Simulation summary

Crystal, Symmetry, System, Theory, Result
CdHg2Se5Zn2, R3m, "R3m-type order, 12% pairs of dissimilar atoms", PET-MAD-S 1.6+D3(BJ) (machine-learned potential), compression modulus 54 GPa
Al4As4Ga3In3P6, Cm, -, PET-OMat-S (machine-learned potential), Debye temperature (elastic) 353.5 K
Cd2PbSe4Zn, P1, "P1-type order, 54% pairs of dissimilar atoms", HSE06, ρ_calc 6.023 g/cm^3; avg. NN distance r_NN 2.590 Å; a-axis lattice constant 7.337 Å; b-axis length 8.421 Å; length of lattice vector c 8.579 Å
LaP2Ti, R-3m, -, r2SCAN, a-axis lattice constant 3.854 Å; length of lattice vector c 19.29 Å; ρ_calc 4.993 g/cm^3; avg. NN distance r_NN 2.669 Å